Compound	Symmetry	Case	Functional	Remark	Result
amorphous InGaZnO4 generated with a cooling rate of 270 K/ps	-	Zn atom (bonded to 4 O; to 5 O without the defect; 3.82 Å from the defect) at an O vacancy (charge +2; the missing O was bonded to 1 In, 1 Ga and 1 Zn; nearest metals Zn at 2.1 Å, In at 2.5 Å, Ga at 3.0 Å, Ga at 3.1 Å and Ga at 3.5 Å)	r2SCAN	such values missed their lab check; a learned potential made the glass	nuclear quadrupole coupling constant C_Q of ⁶⁷Zn -20.3 MHz; electric-field-gradient (EFG) asymmetry η 0.32
the reaction Ni(iPr-amd)* → Ni* + iPr-amd* on Al/Ni-terminated NiAl(110)	-	iPr-amd: N,N'-diisopropylacetamidinate	rev-vdW-DF2	this method puts whole depositions too far uphill	energy of reaction with all species adsorbed separately 0.26 eV
rutile TiO2 codoped with 1 Al_Ti and 1 Ta_Ti per 8 f.u.	-	lowest-energy ordering identified, epitaxial (110) film strained biaxially by +2%, P1, parent rutile axes with a ≤ b	LDA	the same calculation in r2SCAN+rVV10 missed its lab check; for one orientation of the dopants; the cell is polar, so this may be a frozen ferroelectric's response; r2SCAN+rVV10 missed a lab check of how strain shifts anatase's soft mode; undoped rutile TiO2 comes out much too soft	wavenumber of the soft transverse optical phonon polarised along a 35 cm^-1; soft-mode frequency along the b axis 35 cm^-1; soft-mode frequency (E ∥ c) 74 cm^-1; relative contribution of the soft mode to the lattice dielectric constant along a 0.14; relative contribution of the soft mode to the lattice dielectric constant along b 0.62; soft-mode share of the c-axis lattice permittivity 0.51
trisilylamine adsorbed on bare α-quartz SiO2(0001), closed by siloxane bridges	-	adsorbed without dissociation, 0.70/nm²	r2SCAN+rVV10	-	surface deformation energy 0.00 eV; adsorbate distortion energy 0.04 eV; interaction energy between the distorted adsorbate and distorted surface -0.46 eV; nonlocal vdW term of the adsorption energy -0.32 eV
initially bare Cu(100), after adsorbing 23.7 H per nm²	-	reaction H(g) → H(surface), 1.01 nm² cell	RPBE//r2SCAN+rVV10	r2SCAN+rVV10 missed its lab check; a rebuilt layer, which a real surface needn't reach	mean reaction energy between zero coverage and this coverage -2.12 eV
Ru_Ti substitutional defect in amorphous TiN	-	mean of the per-site values	RPBE on r2SCAN geometries	not checked against measurements; a learned potential made the glass	substitution energy relative to bulk Ru and bulk Ti 2.66 eV
PCl3 at the mono-H-terminated Si(111) surface, one H per topmost Si	-	adsorbed without dissociation, 0.87/nm²	r2SCAN+rVV10	-	closest nonbonded contact between adsorbate P and surface H 2.72 Å; largest adsorption-induced change in P-Cl bond length 0.004 Å
gaseous NF2Cl	-	name: chlorodifluoroamine	ωB97M-V without VV10//ωB97X-D3(BJ)	-	permanent electric dipole moment 0.81 D; isotropic static electronic polarizability 4.65 Å3
H-loss channel forming HOB(OH)B(O)OH⁻ in DEA to gaseous B2(OH)4	-	parent molecule: tetrahydroxydiboron	r2SCAN-D4//ωB97X-D3(BJ)	not checked against measurements	thermochemical threshold Eth(0 K) 1.54 eV
Zn segregated at the Σ9 (221)[1-10] symmetric tilt grain boundary in bcc Mo	-	replacing the least crowded molybdenum atom, one solute atom for every 0.89 nm²	r2SCAN	this method missed its lab check	segregation energy relative to a substitutional site in bulk Mo (negative = favorable segregation) -0.37 eV
AlH2F_ads → AlHF_ads + H_ads on aluminum-terminated RuAl(100)	-	-	r2SCAN+rVV10//rev-vdW-DF2	the same calculation in rev-vdW-DF2 missed its lab check	transition-state energy relative to the adsorbed reactant 1.30 eV; transition-state energy relative to the gas-phase reactant -1.36 eV
pair of neutral He and Al atoms in vacuum	-	lowest electronic state found, classical scattering, repulsive part of the potential, vs. center-of-mass energy	scalar-relativistic r2SCAN	not checked against measurements	diffusion cross-section Q⁽¹⁾ at E = 100 eV 1.11 Å²; diffusion cross-section Q⁽¹⁾ at E = 300 eV 0.451 Å²; diffusion cross-section Q⁽¹⁾ at E = 1000 eV 0.133 Å²; diffusion cross-section Q⁽¹⁾ at E = 3000 eV 0.0380 Å²
β-Ga2O3	C2/m	Te on O's site, on the O site with 3 Ga neighbours at a mean 1.91 Å, net spin 1 μB at charge +3 and 0 μB at charge +2	HSE06	one charge is never the lowest (negative U)	generalised configuration coordinate offset ΔQ between the +3 and +2 charge states 4.18 amu^½ Å; largest atomic displacement between the +3 and +2 charge states 0.32 Å
gaseous Co(allyl)(CO)2	-	name: (allyl)dicarbonylcobalt	ωB97M-V without VV10//ωB97X-D3(BJ)	not checked against measurements	isotropic static electronic polarizability 14.1 Å3
amorphous HfO2 between TiN(001) electrodes with 5.2 more O per nm²	-	O atom (bonded to 1 Mg at 1.91 Å and 2 Hf at 2.00 to 2.04 Å; bonded to the added Mg; 4.2 Å into the amorphous HfO2 from the electrode's outer plane) at Mg on Hf's site (3.1 Å into the amorphous HfO2 from the electrode's outer plane) in a stack	r2SCAN ΔSCF	atoms' shifts narrowly missed their lab check; one small model of the interface; the stack has a lower, rebuilt form; the shift's zero is unsure by a few tenths of an eV	O 1s XPS chemical shift from the mean binding energy 3–5.5 Å from the metal electrode in defect-free amorphous HfO2 -0.89 eV
tetragonal P42/nmc HfO2 with Ba substituting 3.12% of the cation sites and charge-compensating vacancies on 1.56% of the O sites	-	coherent with the (001) plane of the polar phase at -2% biaxial strain, in its own most stable orientation, one SQS supercell (Hf31BaO63)	r2SCAN	the same calculation in r2SCAN+rVV10 missed its lab check; the tetragonal cell is distorted, and is tetragonal only on average	⟨ε^S⟩, static relative permittivity 30.6; static permittivity normal to the film at fixed strain, with its fourfold axis in the film's plane 28.4; smallest principal static relative permittivity, strain-clamped 26.0; intermediate principal clamped static permittivity ε^S 28.0; largest principal static relative permittivity ε^S 37.9
Al3Sc	Pm-3m	freestanding [100]-oriented nanowire, 0.46 nm in diameter,, modeled as a periodic Al3Sc cell of 4 atoms	r2SCAN	not checked against measurements; magnetic here, unlike the bulk, perhaps spuriously	per-atom excess energy E_exc vs. bulk (0 K) 1.683 eV atom⁻¹; surface excess energy based on nominal area at 0 K 1.82 J/m²
gaseous Ta(NtBu)	-	name: (tert-butylimido)tantalum	ωB97M-V//ωB97X-D3(BJ)	-	change in anion energy upon geometry optimization from the neutral structure -0.08 eV
ethylenediamine-promoted hydrolytic cleavage of the Si–N bond of Si(NHSiH3)2F-NHSiH3 (a cluster representing silicon nitride) in water	-	associative pathway, 3 additional explicit waters, etchant concentration 1 mol/L	LC-ωPBE-D3(BJ)/SMD//B3LYP-D4	this method missed its lab check; ωB97M-V's Si-N barriers are far below those from measured etch rates	activation free energy at 25 °C (largest rise from the reactants or any earlier minimum) 49.4 kJ/mol; per-bond log10 TST rate (rate in s⁻¹) for 1 M etchant at T = 25 °C 4.1
Yb dopant on the Ga sublattice at the (10-10)-plane 180° domain wall in wurtzite GaN	-	IDB* (zigzag) domain wall, total defect charge q = 0, one per 99 Å² of wall area	r2SCAN on r2SCAN+rVV10 geometries	not checked against measurements	E_bind (defect–wall, positive when attractive) 0.100 eV; absolute difference in defect energy between the two domains 0.000 eV
the gas-phase addition VOCl3 + NH3 → V(NH2)(OH)Cl3	-	-	ωB97M-V//ωB97X-D3(BJ)	-	transmission coefficient κ (Eckart tunneling, highest TS, 100 °C) 2.8; transmission coefficient κ (Eckart tunneling, highest TS, 200 °C) 1.8; transmission coefficient κ (Eckart tunneling, highest TS, 300 °C) 1.5; transmission coefficient κ (Eckart tunneling, highest TS, 400 °C) 1.3
gas-phase reaction SiMe3(NHtBu) → SiMe3(NH2) + Me2C=CH2	-	-	PBE0-D3(BJ)	-	transition-state imaginary wavenumber (magnitude) 787 cm^-1; interatomic distance between carbon and hydrogen in the transition state, for the bond that breaks 1.768 Å; interatomic distance between nitrogen and carbon in the transition state, for the bond that breaks 1.631 Å; dTS(N-H), forming bond 1.110 Å
8-formula-unit anatase TiO2 supercell with 5 Ge substituted for Ti	-	one quasi-random structure, cell and atomic positions fully optimized	HSE06 on r2SCAN+rVV10 geometries	the same calculation in r2SCAN+rVV10 missed its lab check; these methods wrongly put other TiO2 phases below rutile	total energy referenced to the rutile polymorph 72.6 meV per formula unit
AlN	-	Cl dopant on a N site, charge +1, spin 1/2, about Cs symmetry, nucleus: Cl with 4 Al at 2.28 to 2.46 Å, part of the defect, 2.46 Å from the atom with the most spin	HSE06	the isotropic part lacks core polarization; in a test radical the isotropic part was over 25% off the all-electron value	Fermi contact term for ³⁵Cl -0.45 MHz; b(³⁵Cl) (with A∥ = a + 2b) 0.16 MHz
pair of neutral Na and Re atoms in vacuum	-	spin treatment: unrestricted, state: lowest found	scalar-relativistic r2SCAN	-	net number of unpaired electrons at 1.2 Å 2; net number of unpaired electrons at 1.3 Å 2; net number of unpaired electrons at 1.4 Å 2; net number of unpaired electrons at 1.5 Å 2; net number of unpaired electrons at 1.6 Å 2; net number of unpaired electrons at 1.8 Å 4
pair of neutral C and Ni atoms in vacuum	-	lowest electronic state found, head-on collision, vs. center-of-mass energy	scalar-relativistic CCSD(T)	not checked against measurements	internuclear separation at closest approach for E = 1000 eV 0.3419 Å; internuclear separation at closest approach for E = 3000 eV 0.2119 Å
clean TiN(100)	-	Cl atom (bonded to Ta) of intact adsorbed TaCl5, adsorbate coverage of 0.86 per nm²	PBEsol ΔSCF on r2SCAN+rVV10 geometries	not checked against measurements; a charge-transfer final state, so the main line may lie higher	Cl 2p3/2 core-electron binding energy (CEBE) shift vs. isolated TaCl5 (Cl attached to Ta, 2.27 Å from the adjacent heavy atom), with the work function of the surface without adsorbate added -5.33 eV
interstitial O in amorphous In-Ga-Zn-O with an In:Ga:Zn atomic ratio of 3:1:2	-	where the defect of charge 0 is a peroxide species, first O coordinated to Ga at 1.89 Å and In at 2.25 Å, second to In at 2.29 and 2.31 Å	HSE06	a learned potential made the glass; not checked against measurements, and a related check on crystals missed; the RPA puts such levels lower in energy; one site in one model	(0/2-) defect level below the bottom of the conduction band 0.74 eV
β-Si3N4(0001) with 6.0 OH and 6.0 NH per nm²	-	dimethylbis(methylcyclopentadienyl)hafnium adsorbed, 1.50 nm² cell	transition-state theory on rev-vdW-DF2//r2SCAN+rVV10	not checked against measurements; the slab has a lower form	molecular desorption activation energy from the local Arrhenius slope at 250 °C 0.53 eV; log10 of the molecular desorption rate constant in s⁻¹ at 150 °C 11.6; log10 of the molecular desorption rate constant in s⁻¹ at 250 °C 12.8
pair of neutral Li and Ru atoms in vacuum	-	lowest electronic state found, head-on collision, vs. center-of-mass energy	scalar-relativistic CCSD(T)	not checked against measurements	internuclear separation at closest approach for E = 1000 eV 0.3199 Å; internuclear separation at closest approach for E = 3000 eV 0.1861 Å
α-GeSe	Pnma	interstitial C	HSE06	a charge may not be stable; a lower state may be missing; this method missed its lab check	(2+/1+) defect level above the top of the valence band 0.29 eV; (2+/1+) defect level below the bottom of the conduction band 1.06 eV
reaction Co(SiH3)(CO)2(g) + e⁻ → Co(CO)2(g) + SiH3⁻(g)	-	-	r2SCAN-D4//ωB97X-D3(BJ)	not checked against measurements; the double hybrid and the other functionals disagree; a ground state's spin is unsure	thermochemical threshold Eth(0 K) 0.52 eV